DFT results

## Si(111) with one H bonded to every outermost Si atom, etch step (*Si)GeF3 + HF(g) + H2O(g) → *SiH + GeF4(g) + H2O(g) (HF breaking the last Ge-Si back bond, with H2O as the proton's relay), surface area of 1.15 nm² per cell
r2SCAN+rVV10 results
zero-point energy correction to the activation barrier, relative to the adsorbed state: -0.13 eV
zero-point vibrational energy correction to the TS energy, with separated reactants as the zero of energy: 0.05 eV
zero-point correction to the co-adsorption energy of both molecules before reaction: 0.18 eV
zero-point correction to ΔE$_r$, non-interacting reactants to non-interacting products: 0.01 eV

## α-cristobalite SiO$_2$(101) at a single-silanol coverage of 4.9 groups/nm², etch step (*O)3Sn(OH) + HF(g) + H2O(g) → (*O)3SnF + H2O(g) + H2O(g) (HF replacing OH, with H2O as the proton's relay; Sn in place of the reacting Si atom), simulation cell of 1.63 nm²
r2SCAN+rVV10 results
remark: a lower adsorbed state, with the proton already passed, may exist; the saddle covers only a later part of the step
ΔZPE‡ (relative to the adsorbed state): 0.02 eV

## clean Ge-terminated Si(001)-(2×1) (three Ge layers), reaction AsH3(g) → AsH2* + H* (dissociative adsorption) at the two atoms of one dimer (bare Ge and bare Ge), A = 2.36 nm² per surface cell
r2SCAN+rVV10 results
ΔZPE‡ (transition state minus adsorbed state): -0.09 eV
ZPE correction to the apparent activation barrier, measured from the separated reactants: -0.03 eV
zero-point vibrational contribution to ΔE$_{ads}$ in the pre-reaction state: 0.06 eV
zero-point energy correction to the reaction energy from the separated reactants to the product: 0.04 eV